Simulation summary

AgFe₂SbTe₄ [#42] / GGA-PBEsol (remark: not the ground state) / magnetic moment 0.70 μ_B/atom
MnCu₄Hg₅ [#123], under biaxial strain of +2.4% in the (001) plane, other dimensions fixed / GGA-PBEsol / magnetic moment 0.39 μ_B/atom
YVNO [#123] / TPSS / magnetic moment 0.00 μ_B/atom
HfTaCoSi2 [I-4m2] / MS0 / magnetic moment 0.37 μ_B/atom
Fe₂IrZn [#65], parallel (FM) spin order / LDA (VWN) / magnetic moment 1.17 μ_B/atom
Mn₃Co₄Pd [#115] / rev-vdW-DF2 / magnetic moment 0.31 μ_B/atom
infinite-layer LaNiO₂, +1.6% axial strain in the [001] direction / GGA-PBEsol / magnetic moment 0.04 μ_B/atom
NiCO₅ [#1], parallel (FM) spin order / HSE / magnetic moment 0.29 μ_B/atom